DFT results

When the reaction [C4H11N]* + HfCl4 → [C4H11N]·HfCl4 at a full inhibitor layer of butylamine (bound by BuNH2 → C4H11N*; 1.7 per nm²), less one molecule per cell, on a-Si<sub>3</sub>N<sub>4</sub> with an areal density of 4.3 per nm² for NH<sub>2</sub> and 4.3 per nm² for NH (surface cell area 1.16 nm², p = 10 Pa) is calculated with transition-state theory on HSE06-D3(BJ)//r2SCAN+rVV10 (remark: not checked against measurements; its edge-sharing tetrahedra may be unusually reactive; one patch of a glass that a learned potential made; the reference layer relaxed to a lower form; the slab has a lower form; with estimated vibrations), the log10 of the net rate per site in s⁻¹, ignoring competing reactions (150 °C) is -23.5, the log10 of the net rate per site in s⁻¹, ignoring competing reactions (250 °C) is -15.0 and the log10 of the net rate per site in s⁻¹, ignoring competing reactions (350 °C) is -9.2.